{"compound": "tetragonal YZnSbO", "space_group": "P4/nmm, no. 129", "method": "MACE-MPA-0 (machine-learned potential)", "formation energy per atom [eV/atom]": -1.7}
{"compound": "tetragonal WRhPt14", "space_group": "P4/mmm, no. 123", "system": "neutral Pt vacancy (site 2 of 5), supercell size: 32 atoms", "method": "HSE", "density of electronic states g(E) within roughly 0.4 eV on either side of the Fermi level [states/eV per atom]": 0.903}
{"compound": "tetragonal Pd6ZnBi", "space_group": "P4/mmm, no. 123", "system": "neutral Zn on the Bi site, supercell size: 32 atoms", "method": "r²SCAN", "density of electronic states g(E) within roughly 0.4 eV on either side of the Fermi level [states/eV per atom]": 0.736}
{"compound": "tetragonal HfTi4N4", "space_group": "I4/m, no. 87", "system": "neutral Ti on the Hf site, supercell size: 36 atoms", "method": "HSE", "density of electronic states g(E) within roughly 0.4 eV on either side of the Fermi level [states/eV per atom]": 0.372}
{"compound": "monoclinic scandium orthotantalate (ScTaO4)", "space_group": "P2_1/c, no. 14", "system": "N dopant on an O site (next to 1 Sc and 2 Ta), 1-in-24 replacement", "method": "r²SCAN", "theoretical largest energy gap near the Fermi level [eV]": 1.479, "theoretical highest occupied to lowest unoccupied eigenvalue gap [eV]": 1.479}
{"compound": "Cd4HgSeTe4", "space_group": "Cm", "system": "(010) surface, 9.1 Å film", "method": "HSE", "average nearest-neighbor distance [Å]": 2.721, "geometric slab thickness excluding atomic radii [Å]": 7.460, "shortest interatomic contact [Å]": 2.598}
{"compound": "HfZrCSi", "space_group": "P4/mmm", "system": "(110) surface, 10.0 Å film", "method": "GGA-PBEsol", "surface energy γ [J/m²]": 1.1}
{"compound": "AlB2-type ScB2", "space_group": "P6/mmm", "system": "Mg substituting for Sc, 1 in 8", "method": "HSE", "density of electronic states g(E) within roughly 0.4 eV on either side of the Fermi level [states/eV per atom]": 0.213}
{"compound": "(001) orthorhombic Mg5ZnGa6 surface", "space_group": "Immm, no. 71", "system": "6.3 Å thick layer", "method": "DFT-LDA", "density of electronic states g(E) within roughly 0.2 eV on either side of the Fermi level [states/eV per atom]": 0.485}
{"compound": "rhombohedral BaTl2S2", "space_group": "R-3m, no. 166", "system": "Zn dopant on a Tl site, 1-in-14 replacement", "method": "r²SCAN", "M_tot per cell [μB]": 1, "maximum site-projected spin moment [μB]": 0.102}
{"compound": "SnBiSbTe4", "space_group": "P2/m", "method": "r²SCAN+rVV10", "cell volume per atom [Å³ per atom]": 33}
{"compound": "1T-titanium(IV) selenide", "space_group": "P-3m1, no. 164", "system": "Mn dopant on a Ti site, 1-in-9 replacement", "method": "vdW-DF-C09", "remark": "doubtful: it includes the strain energy of another functional's geometry", "substitution energy E_sub [eV]": 2.5}